First-principles data

substrate-free Hf0.5Zr0.5O2 film 8 cation layers thick, cut parallel to the (210) plane of the antipolar Pbca crystal, Miller indices referred to a 10.0 × 5.2 × 5.1 Å cell, alternating Hf and Zr planes, 6 H2O adsorbed per 73 Å² cell on each surface by r2SCAN+rVV10 (remark: not checked against measurements; sensitive to the arrangement of H) -> mean cation Bader charge QB in cation layer 1 from the higher-vacuum-level side 2.69 e, mean cation Bader charge QB in cation layer 2 from the higher-vacuum-level side 2.67 e, mean cation Bader charge QB in cation layer 3 from the higher-vacuum-level side 2.67 e, mean cation Bader charge QB in cation layer 4 from the higher-vacuum-level side 2.67 e, mean cation Bader charge QB in cation layer 5 from the higher-vacuum-level side 2.67 e, mean cation Bader charge QB in cation layer 6 from the higher-vacuum-level side 2.67 e